Calculated properties

With r2SCAN with spin–orbit coupling, we obtain for C13H13ClN2O in P-1 a valence-band spin splitting Δv of 0.00 meV, a linear-in-k valence-band spin-splitting parameter of 0.00 eV Å, a spin splitting of the conduction band of 0.00 meV and a spin-splitting strength α in the conduction band of 0.00 eV Å. Calculations on Pd2TiTe6 (palladium titanium telluride) in C2/m with r2SCAN+rVV10 yield a formation energy per atom of -0.43 eV/atom. With HSE06, we obtain for Na2RaP2 in I4/mmm a calculated Eg of 0.90 eV. Calculations on Au2BiP2 (gold bismuth phosphide) in C2/m with r2SCAN yield a main component Vzz of the EFG tensor at Bi of -37.9 ×10²¹ V/m², a Bi quadrupolar asymmetry parameter ηQ of 0.70, a size of the Bi NMR quadrupolar coupling CQ of 387 MHz, a position of the highest-frequency peak in the bismuth NQR spectrum of 61.8 MHz, a main component Vzz of the EFG tensor at P of 5.01 ×10²¹ V/m² and a P quadrupolar asymmetry parameter ηQ of 0.96. Calculations on the Co-Pt compound Co5Pt4 in I4/mmm with r2SCAN yield a distance between nearest cobalt atoms of 2.47 Å and a shortest Co–Pt distance of 2.52 Å. With r2SCAN, we obtain for Zr6TiSb2 (zirconium titanium antimonide) in P-62m a real permittivity ε′ at 633 nm of -6.2 and an imaginary part of the dielectric constant at a wavelength of 633 nm of 25. Calculations on RbAgVTe3 in P21/m with r2SCAN+rVV10 yield an Ag-4d N(EF) per eV per Ag atom of 0.059, a V-3d N(EF) per eV per V atom of 0.97, a Te-5s N(EF) per eV per Te atom of 0.002 and a Te-5p N(EF) per eV per Te atom of 0.23. Calculations on CaAg2GeSe4 in I222 with r2SCAN+rVV10 yield an energy offset between the first and second valence bands of 1.73 eV. With r2SCAN, we obtain for Ti3MnC2As2 in P3m1 a DOS at EF of 0.47 per eV per atom. Calculations on C13H6O4S5 in Cm with r2SCAN+rVV10 yield an average QTAIM atomic volume of C of 10.3 Å³, an average QTAIM atomic volume of H of 6.1 Å³, an average QTAIM atomic volume of O of 16.8 Å³ and an average QTAIM atomic volume of S of 23.5 Å³. With r2SCAN+U, we obtain for Mn3Cr3O8 (manganese chromium oxide) in C2/m a rigidity modulus of 60.0 GPa, a Young's modulus of 162 GPa, a ν of 0.35, a density of 4.90 g/cc, an inverse volume compressibility of 181 GPa and a universal anisotropic index of 0.57. With r2SCAN+rVV10, we obtain for Rb2InBr5 in I4mm a conduction-band effective mass parallel to the ab plane of 0.44 m₀ and an electron effective mass along the c axis of 0.69 m₀. With r2SCAN, we obtain for Ag2CuSbS4 in I-42m a real permittivity ε′ at 633 nm of 5.3 and an imaginary part of the dielectric constant at a wavelength of 633 nm of 2.6. With r2SCAN+U, we obtain for Fe2Ti2O7 in C2/m a volume per atom of 12.3 Å³/atom. Calculations on YSc(AsO4)2 in I-4m2 with r2SCAN yield an effective mass of electrons of 0.61 m₀. Calculations on C34H22N6O14Zn4 in P-1 with r2SCAN+rVV10 yield an average QTAIM atomic volume of Zn of 10.3 Å³, an average QTAIM atomic volume of C of 9.4 Å³, an average QTAIM atomic volume of O of 16.0 Å³, an average QTAIM atomic volume of N of 11.5 Å³ and an average QTAIM atomic volume of H of 5.3 Å³.